With r²SCAN molecular dynamics, we obtain for one impact of a neutral 25 eV Xe atom on Si0.5Ge0.5(100)-(2×1), with one Cl on each dimer atom (incident along the normal, on a line that passes 0.53 Å from Cl 2.0 Å above the top and 1.22 Å from Ge at the top, slab at 0 K, depths below the host's highest atom, negative above it) (remark: one trajectory, not a mean) a gain in potential energy (at 1.3 fs) of -0.02 eV, a gain in potential energy (at 11.6 fs) of 0.02 eV, a gain in potential energy (at 22.3 fs) of 0.55 eV, a gain in potential energy (at 33.4 fs) of 3.41 eV, a gain in potential energy (at 46.2 fs) of 9.03 eV and a gain in potential energy (at 67.8 fs) of 6.69 eV.
Calculations on the recoil ejection of GeF from the surface of surface obtained by adding 1.6 HF units per nm² to clean Ge(100) with p(2×2) dimer buckling (1.28 nm² cell, 0 K, one simulation of a 6.676 eV kick along the outward normal to the whole GeF unit, which is anchored by 3 Ge-Ge bonds and whose Ge sits 1.68 Å below the top atom) with r²SCAN molecular dynamics yield a gain in potential energy (at 14.8 fs) of 0.80 eV, a gain in potential energy (at 29.8 fs) of 2.18 eV, a gain in potential energy (at 47.8 fs) of 3.16 eV, a gain in potential energy (at 67.3 fs) of 3.58 eV, a gain in potential energy (at 89.8 fs) of 3.87 eV and a gain in potential energy (at 115.3 fs) of 4.29 eV.
Calculations on the recoil ejection of InBr from the surface of initially bare amorphous InGaZnO4, then modified (O replaced by 2 Br: 3.4 per nm²) (kick along the outward normal to the group InBr as a whole, which has 3 In-O and 2 In-Br bonds to the surface and whose In lies 1.86 Å below the highest atom, 1.16 nm² cell at 0 K, one trajectory after a recoil of 8.879 eV) with r²SCAN molecular dynamics (remark: a learned potential made the glass) yield a gain in potential energy (at 197.04 fs) of 6.11 eV, a gain in potential energy (at 248.04 fs) of 5.94 eV, a gain in potential energy (at 305.03 fs) of 5.72 eV, a gain in potential energy (at 377.03 fs) of 6.35 eV and a gain in potential energy (at 440.03 fs) of 6.37 eV.
Calculations on the recoil ejection of H from the surface of amorphous SiO₂ functionalized with 2.1 trimethylsilyloxy and 2.1 OH groups per nm² (H atom 3.80 Å below the topmost atom, with 1 H-O bond to the surface, 8.55 eV recoil along the outward surface normal, 1.45 nm² cell, 0 K, single trajectory) with r²SCAN molecular dynamics (remark: a learned potential made the glass) yield a gain in potential energy (at 1.36 fs) of 1.09 eV, a gain in potential energy (at 2.89 fs) of 3.32 eV, a gain in potential energy (at 4.75 fs) of 4.96 eV, a gain in potential energy (at 6.94 fs) of 5.58 eV, a gain in potential energy (at 9.31 fs) of 5.80 eV and a gain in potential energy (at 12.18 fs) of 5.78 eV.
Calculations on one impact of a neutral 25 eV Cl atom on single-layer MoS₂ nanosheet (normal incidence, impact parameters 1.44 and 1.89 Å to two top-layer S atoms, slab at 0 K, depth measured from the topmost host atom, positive inward) with r²SCAN molecular dynamics (remark: the total energy wasn't well conserved; one trajectory, not a mean) yield a gain in potential energy (at 29.9 fs) of 11.00 eV, a gain in potential energy (at 39.3 fs) of 12.47 eV, a gain in potential energy (at 182.4 fs) of 15.09 eV, a gain in potential energy (at 322 fs) of 12.29 eV, a gain in potential energy (at 489.9 fs) of 9.23 eV and a gain in potential energy (at 700.2 fs) of 9.76 eV.
Calculations on one impact of a neutral 25 eV Kr atom on bare Ru(0001) (incident along the normal, on a line that passes 0.77 Å from Ru at the top and 1.30 Å from Ru 2.0 Å below the top, slab at 0 K, depths below the host's highest atom, negative above it) with r²SCAN molecular dynamics (remark: one trajectory, not a mean) yield a gain in potential energy (at 53.8 fs) of 9.91 eV, a gain in potential energy (at 78 fs) of 10.00 eV, a gain in potential energy (at 97.4 fs) of 12.70 eV, a gain in potential energy (at 117.1 fs) of 14.25 eV, a gain in potential energy (at 155.4 fs) of 13.41 eV and a gain in potential energy (at 174.5 fs) of 12.34 eV.
With r²SCAN molecular dynamics, we obtain for one impact of a neutral 25 eV Ar atom on bare amorphous Al2O3 (incident along the normal, on a line that passes 0.83 Å from O 1.5 Å below the top and 1.21 Å from Al 1.9 Å below the top, slab at 0 K, depths below the host's highest atom, negative above it) (remark: one trajectory, not a mean; a learned potential made the glass) a gain in potential energy (at 48.3 fs) of 11.35 eV, a gain in potential energy (at 86.6 fs) of 15.59 eV, a gain in potential energy (at 136.4 fs) of 11.78 eV, a gain in potential energy (at 154.8 fs) of 10.96 eV, a gain in potential energy (at 173.2 fs) of 10.58 eV and a gain in potential energy (at 206.9 fs) of 9.49 eV.
With r²SCAN molecular dynamics, we obtain for one impact of a neutral 25 eV H atom on bare Mo(110) (incident along the normal, on a line that passes 0.87 Å from Mo at the top and 0.84 Å from Mo 2.1 Å below the top, slab at 0 K, depths below the host's highest atom, negative above it) (remark: one trajectory, not a mean; leaves out the loss to the electrons, which may be larger) a gain in potential energy (at 5.6 fs) of -1.08 eV, a gain in potential energy (at 6.5 fs) of -0.51 eV, a gain in potential energy (at 17.6 fs) of 22.12 eV, a gain in potential energy (at 30.5 fs) of 7.32 eV, a gain in potential energy (at 43.9 fs) of 4.73 eV and a gain in potential energy (at 56 fs) of -0.39 eV.
With r²SCAN molecular dynamics, we obtain for one impact of a neutral 50 eV Ar atom on restructured bare β-Si₃N₄(0001) surface (75° off-normal incidence, trajectory 1.55 Å from N 0.5 Å beneath the top and 1.64 Å from Si 0.9 Å beneath the top, 0 K substrate, depths referenced to the uppermost host atom, positive downward, negative above it) (remark: one trajectory, not a mean) a gain in potential energy (at 168.1 fs) of 3.49 eV.
Calculations on one impact of a neutral 25 eV Ar atom on Si(100)-(2×1), with one OH and one H on each dimer, and every OH on the same side of the row, after 3.4 exchanges per nm² of OH for Cl (incident along the normal, on a line that passes 1.39 Å from Cl 1.9 Å above the top and 1.74 Å from Si 0.1 Å below the top, slab at 0 K, depths below the host's highest atom, negative above it) with r²SCAN molecular dynamics (remark: one trajectory, not a mean) yield a gain in potential energy (at 40.7 fs) of 1.93 eV, a gain in potential energy (at 89.3 fs) of 11.59 eV, a gain in potential energy (at 242.2 fs) of 14.45 eV, a gain in potential energy (at 384.9 fs) of 10.04 eV and a gain in potential energy (at 521.5 fs) of 7.56 eV.
With r²SCAN molecular dynamics, we obtain for the recoil ejection of F from the surface of MgO(100) with 2 F substituted for each O at 0.7 per nm², from the bare surface (F sitting 1.86 Å below the top atom, 5-fold coordinated to substrate Mg, one run after a 15.3 eV kick straight out along the normal, lateral cell area 1.41 nm², 0 K) a gain in potential energy (at 4.37 fs) of 1.11 eV, a gain in potential energy (at 9.06 fs) of 3.50 eV, a gain in potential energy (at 13.37 fs) of 4.03 eV, a gain in potential energy (at 19.73 fs) of 3.81 eV, a gain in potential energy (at 25.43 fs) of 4.71 eV and a gain in potential energy (at 32.48 fs) of 6.12 eV.
Calculations on the recoil ejection of O from the surface of (111) surface of copper, initially bare, with 6.1 oxygen atoms added per square nanometer (PKA: outermost O with 3 O–Cu bonds to the surface, E_PKA = 4.79 eV, direction: outward normal, cell: 0.66 nm², temperature: 0 K, one trajectory) with r²SCAN molecular dynamics yield a gain in potential energy (at 7.44 fs) of 1.39 eV, a gain in potential energy (at 17.3 fs) of 3.01 eV, a gain in potential energy (at 31.3 fs) of 3.85 eV, a gain in potential energy (at 49.21 fs) of 4.28 eV and a gain in potential energy (at 76.21 fs) of 4.50 eV.
With r²SCAN molecular dynamics, we obtain for the recoil ejection of F from the surface of hydroxylated monoclinic HfO2(-111), with 2.3 terminal OH and 2.3 bridging OH per nm², then modified (OH replaced by F: 3.1 per nm²) (kick along the outward normal to the F atom, which has 2 F-Hf bonds to the surface and lies 1.11 Å below the highest atom, 1.31 nm² cell at 0 K, one trajectory after a recoil of 8.337 eV) (remark: the fragment may still share charge with the slab where its flight was stopped) a gain in potential energy (at 59.38 fs) of 6.34 eV.
Calculations on the recoil ejection of O from the surface of initially bare cubic TaN(100), then modified (N replaced by O: 5.2 per nm²) (PKA: outermost O with 2 O–Ta bonds to the surface, E_PKA = 9.127 eV, direction: outward normal, cell: 0.77 nm², temperature: 0 K, one trajectory) with r²SCAN molecular dynamics yield a gain in potential energy (at 5.32 fs) of 1.96 eV, a gain in potential energy (at 11.77 fs) of 4.85 eV, a gain in potential energy (at 20.36 fs) of 6.37 eV, a gain in potential energy (at 29.19 fs) of 6.98 eV, a gain in potential energy (at 43.96 fs) of 7.56 eV and a gain in potential energy (at 58.46 fs) of 7.68 eV.
Calculations on the recoil ejection of W from the surface of W(110) with 0.5 ML O in threefold hollows, (2×1) (one trajectory following a 11.22 eV push of W directly away from the surface along its normal, 10 W-W and 1 W-O bonds holding it, 1.20 Å beneath the uppermost atom, 1.13 nm² cell at 0 K) with r²SCAN molecular dynamics yield a gain in potential energy (at 162.68 fs) of 9.27 eV, a gain in potential energy (at 210.68 fs) of 9.73 eV and a gain in potential energy (at 270.68 fs) of 9.62 eV.
Calculations on the recoil ejection of Cl from the surface of AlN(0001), with NH2 on three in four of the top Al atoms and NH3 on the rest, then modified (NH2 replaced by Cl: 1.0 per nm²) (Cl atom 0.22 Å below the topmost atom, with 1 Cl-Al bond to the surface, 6.736 eV recoil along the outward surface normal, 1.00 nm² cell, 0 K, single trajectory) with r²SCAN molecular dynamics yield a gain in potential energy (at 8.78 fs) of 0.48 eV, a gain in potential energy (at 17.78 fs) of 1.04 eV, a gain in potential energy (at 26.78 fs) of 1.51 eV, a gain in potential energy (at 37.28 fs) of 1.97 eV, a gain in potential energy (at 46.28 fs) of 2.28 eV and a gain in potential energy (at 58.28 fs) of 2.67 eV.